half-Heusler YAuSn (F-43m) was studied in r2SCAN, where its maximum e_33 over all directions equals 0.45 C/m2, its maximum longitudinal piezoelectric strain coefficient equals 4.6 pC/N, its highest piezoelectric d constant for shear deformation equals 7.9 pC/N, its magnitude of the hydrostatic piezoelectric strain constant equals 0.0 pC/N, its longitudinal g_max equals 24.8 mV m/N and its largest electromechanical coupling k_t² equals 0.7 %.
O4Tl3V (#44) was studied in r2SCAN, where its maximum e_33 over all directions equals 0.41 C/m2, its maximum longitudinal piezoelectric strain coefficient equals 18.1 pC/N, its magnitude of the hydrostatic piezoelectric strain constant equals 10.0 pC/N, its longitudinal g_max equals 143 mV m/N, its largest electromechanical coupling k_t² equals 4.4 % and its highest electromechanical coupling k² in the thickness-shear mode equals 5.6 %.
LiNdTi2O6 (Pmc21) was studied in r2SCAN, where its maximum e_33 over all directions equals 3.99 C/m2, its maximum longitudinal piezoelectric strain coefficient equals 31.5 pC/N, its highest piezoelectric d constant for shear deformation equals 61.9 pC/N, its magnitude of the hydrostatic piezoelectric strain constant equals 17.5 pC/N, its longitudinal g_max equals 88.2 mV m/N and its largest electromechanical coupling k_t² equals 28.1 %.
Mg2O6VW (#1) was studied in r2SCAN+U and HSE06, where its maximum e_33 over all directions equals 0.83 C/m2, its maximum longitudinal piezoelectric strain coefficient equals 3.9 pC/N, its highest piezoelectric d constant for shear deformation equals 6.3 pC/N, its magnitude of the hydrostatic piezoelectric strain constant equals 0.9 pC/N, its longitudinal g_max equals 21.1 mV m/N and its largest electromechanical coupling k_t² equals 1.2 %.
Within r2SCAN, Na2BaPbO4 (I-42m) is found to have a maximum e_33 over all directions of 1.24 C/m2, a magnitude of the hydrostatic piezoelectric strain constant of 0.0 pC/N, a largest electromechanical coupling k_t² of 14.6 %, a highest electromechanical coupling k² in the thickness-shear mode of 70.3 %, a maximum e_31,f of a clamped film of 3.25 C/m2 and a maximum harvesting FOM (e_31,f)²/(ε_0ε_r) of 57.6 GPa.
Ba3Fe2O9Pt (#186) was studied in PBEsol+U, where its maximum e_33 over all directions equals 0.69 C/m2, its maximum longitudinal piezoelectric strain coefficient equals 5.1 pC/N, its highest piezoelectric d constant for shear deformation equals 11.3 pC/N, its magnitude of the hydrostatic piezoelectric strain constant equals 3.7 pC/N, its longitudinal g_max equals 18.4 mV m/N and its largest electromechanical coupling k_t² equals 0.8 %.
O5PTa (#9) was studied in r2SCAN, where its maximum e_33 over all directions equals 11.6 C/m2, its maximum longitudinal piezoelectric strain coefficient equals 56.7 pC/N, its highest piezoelectric d constant for shear deformation equals 66.3 pC/N, its magnitude of the hydrostatic piezoelectric strain constant equals 15.3 pC/N, its longitudinal g_max equals 32.7 mV m/N and its largest electromechanical coupling k_t² equals 32.0 %.
Within r2SCAN, AgBC4N4 (#215) is found to have a maximum e_33 over all directions of 0.05 C/m2, a magnitude of the hydrostatic piezoelectric strain constant of 0.0 pC/N, a largest electromechanical coupling k_t² of 0.2 %, a maximum e_31,f of a clamped film of 0.06 C/m2 and a maximum harvesting FOM (e_31,f)²/(ε_0ε_r) of 0.1 GPa.
SnGe7Te8 (R3m) was studied in r2SCAN+rVV10 and r2SCAN, where its maximum e_33 over all directions equals 2.66 C/m2, its maximum longitudinal piezoelectric strain coefficient equals 79.1 pC/N, its highest piezoelectric d constant for shear deformation equals 154 pC/N, its magnitude of the hydrostatic piezoelectric strain constant equals 34.6 pC/N, its longitudinal g_max equals 124 mV m/N and its largest electromechanical coupling k_t² equals 18.6 %.
Within r2SCAN, AuLaSn (#216) is found to have a maximum e_33 over all directions of 0.39 C/m2, a maximum longitudinal piezoelectric strain coefficient of 7.5 pC/N, a highest piezoelectric d constant for shear deformation of 13.1 pC/N, a magnitude of the hydrostatic piezoelectric strain constant of 0.0 pC/N, a longitudinal g_max of 31.9 mV m/N and a largest electromechanical coupling k_t² of 0.6 %.
BiCsNb2O7 (#26) was studied in r2SCAN, where its maximum e_33 over all directions equals 2.64 C/m2, its maximum longitudinal piezoelectric strain coefficient equals 18.8 pC/N, its highest piezoelectric d constant for shear deformation equals 34.0 pC/N, its magnitude of the hydrostatic piezoelectric strain constant equals 13.2 pC/N, its longitudinal g_max equals 60.3 mV m/N and its largest electromechanical coupling k_t² equals 14.4 %.
H2LiO4P (#33) was studied in r2SCAN, where its maximum e_33 over all directions equals 0.28 C/m2, its maximum longitudinal piezoelectric strain coefficient equals 4.3 pC/N, its highest piezoelectric d constant for shear deformation equals 7.6 pC/N, its magnitude of the hydrostatic piezoelectric strain constant equals 5.0 pC/N, its longitudinal g_max equals 95.1 mV m/N and its largest electromechanical coupling k_t² equals 2.5 %.
La5O24Y11 (#1) was studied in r2SCAN, where its maximum e_33 over all directions equals 0.24 C/m2, its maximum longitudinal piezoelectric strain coefficient equals 1.3 pC/N, its highest piezoelectric d constant for shear deformation equals 1.3 pC/N, its magnitude of the hydrostatic piezoelectric strain constant equals 0.8 pC/N, its longitudinal g_max equals 9.9 mV m/N and its largest electromechanical coupling k_t² equals 0.2 %.
In4S8Sn (#160) was studied in r2SCAN, where its maximum e_33 over all directions equals 0.20 C/m2, its maximum longitudinal piezoelectric strain coefficient equals 2.9 pC/N, its highest piezoelectric d constant for shear deformation equals 4.5 pC/N, its magnitude of the hydrostatic piezoelectric strain constant equals 0.5 pC/N, its longitudinal g_max equals 24.5 mV m/N and its largest electromechanical coupling k_t² equals 0.3 %.
AlPS4 (#82) was studied in r2SCAN, where its maximum e_33 over all directions equals 0.10 C/m2, its maximum longitudinal piezoelectric strain coefficient equals 2.5 pC/N, its highest piezoelectric d constant for shear deformation equals 12.3 pC/N, its magnitude of the hydrostatic piezoelectric strain constant equals 0.0 pC/N, its longitudinal g_max equals 39.7 mV m/N and its largest electromechanical coupling k_t² equals 0.2 %.
Within r2SCAN, half-Heusler BiHoNi is found to have a maximum e_33 over all directions of 0.23 C/m2, a maximum longitudinal piezoelectric strain coefficient of 2.4 pC/N, a highest piezoelectric d constant for shear deformation of 4.2 pC/N, a magnitude of the hydrostatic piezoelectric strain constant of 0.0 pC/N, a longitudinal g_max of 11.9 mV m/N and a largest electromechanical coupling k_t² of 0.2 %.
Within r2SCAN, La3O6Sc (#36) is found to have a maximum e_33 over all directions of 0.29 C/m2, a maximum longitudinal piezoelectric strain coefficient of 3.3 pC/N, a highest piezoelectric d constant for shear deformation of 7.7 pC/N, a magnitude of the hydrostatic piezoelectric strain constant of 0.1 pC/N, a longitudinal g_max of 21.5 mV m/N and a largest electromechanical coupling k_t² of 0.3 %.
Within r2SCAN+U and HSE06, CrSnAsO6 (P42nm) is found to have a maximum e_33 over all directions of 0.06 C/m2, a maximum longitudinal piezoelectric strain coefficient of 0.2 pC/N, a highest piezoelectric d constant for shear deformation of 0.3 pC/N, a magnitude of the hydrostatic piezoelectric strain constant of 0.1 pC/N, a longitudinal g_max of 2.2 mV m/N and a largest electromechanical coupling k_t² of 0.0 %.
Within r2SCAN, itsiite (B2Ba2CaO14Si4) is found to have a maximum e_33 over all directions of 0.23 C/m2, a maximum longitudinal piezoelectric strain coefficient of 2.5 pC/N, a highest piezoelectric d constant for shear deformation of 4.4 pC/N, a magnitude of the hydrostatic piezoelectric strain constant of 0.0 pC/N, a longitudinal g_max of 38.9 mV m/N and a largest electromechanical coupling k_t² of 0.5 %.
half-Heusler ZrIrAs (F-43m) was studied in r2SCAN, where its maximum e_33 over all directions equals 0.32 C/m2, its maximum longitudinal piezoelectric strain coefficient equals 2.1 pC/N, its highest piezoelectric d constant for shear deformation equals 3.7 pC/N, its magnitude of the hydrostatic piezoelectric strain constant equals 0.0 pC/N, its longitudinal g_max equals 10.7 mV m/N and its largest electromechanical coupling k_t² equals 0.2 %.
BeCu2SnTe4 (#82) was studied in r2SCAN+rVV10 and r2SCAN, where its maximum e_33 over all directions equals 0.06 C/m2, its maximum longitudinal piezoelectric strain coefficient equals 0.8 pC/N, its highest piezoelectric d constant for shear deformation equals 2.6 pC/N, its magnitude of the hydrostatic piezoelectric strain constant equals 0.0 pC/N, its longitudinal g_max equals 6.5 mV m/N and its largest electromechanical coupling k_t² equals 0.0 %.
Ag2BaS4Sn (#23) was studied in r2SCAN, where its maximum e_33 over all directions equals 0.04 C/m2, its maximum longitudinal piezoelectric strain coefficient equals 1.3 pC/N, its highest piezoelectric d constant for shear deformation equals 6.6 pC/N, its magnitude of the hydrostatic piezoelectric strain constant equals 0.0 pC/N, its longitudinal g_max equals 11.9 mV m/N and its largest electromechanical coupling k_t² equals 0.0 %.
Within r2SCAN, γ-CaP2O6 (Cc) is found to have a maximum e_33 over all directions of 0.21 C/m2, a maximum longitudinal piezoelectric strain coefficient of 3.2 pC/N, a highest piezoelectric d constant for shear deformation of 5.8 pC/N, a magnitude of the hydrostatic piezoelectric strain constant of 0.3 pC/N, a longitudinal g_max of 60.3 mV m/N and a largest electromechanical coupling k_t² of 0.7 %.
Within r2SCAN+U and HSE06, MgNiPdF6 (P42nm) is found to have a maximum e_33 over all directions of 0.02 C/m2, a maximum longitudinal piezoelectric strain coefficient of 0.3 pC/N, a highest piezoelectric d constant for shear deformation of 0.3 pC/N, a magnitude of the hydrostatic piezoelectric strain constant of 0.1 pC/N, a longitudinal g_max of 5.4 mV m/N and a largest electromechanical coupling k_t² of 0.0 %.